First-principles data

1. orthorhombic CuS in Cmcm, holes: r2SCAN with spin–orbit coupling (remark: The undoped crystal's own electrons and holes change the coefficient by 10 μV/K or more up to 10²¹ per cm³ at 300 K, up to 10²¹ at 600 K and up to 10²¹ at 900 K, and the second set's often at heavier doping and lower temperature too. Those values hang on the overlap, and on giving electrons and holes the same relaxation time. r2SCAN can close a real gap. HSE06 gives these bands no gap) Seebeck coefficient S at T = 900 K and doping concentration 1e+18 cm⁻³ 24 μV/K, Seebeck coefficient S at T = 900 K and doping concentration 1e+19 cm⁻³ 24 μV/K, Seebeck coefficient S at T = 900 K and doping concentration 1e+20 cm⁻³ 24 μV/K, Seebeck coefficient S at T = 900 K and doping concentration 1e+21 cm⁻³ 21 μV/K
2. Ba$_{2}$NF in R$\bar{3}$m, free carriers (electrons): r2SCAN with spin–orbit coupling (remark: The undoped crystal's own electrons and holes change the coefficient by 10 μV/K or more up to 10¹⁸ per cm³ at 900 K, and the second set's often at heavier doping and lower temperature too. Those values hang on the gap, and on giving electrons and holes the same relaxation time. r2SCAN usually makes a gap too narrow. HSE06 gives these bands a gap of 1.89 eV) Seebeck coefficient S at T = 900 K and doping concentration 1e+18 cm⁻³ -635 μV/K, Seebeck coefficient S at T = 900 K and doping concentration 1e+19 cm⁻³ -472 μV/K, Seebeck coefficient S at T = 900 K and doping concentration 1e+20 cm⁻³ -277 μV/K, Seebeck coefficient S at T = 900 K and doping concentration 1e+21 cm⁻³ -110 μV/K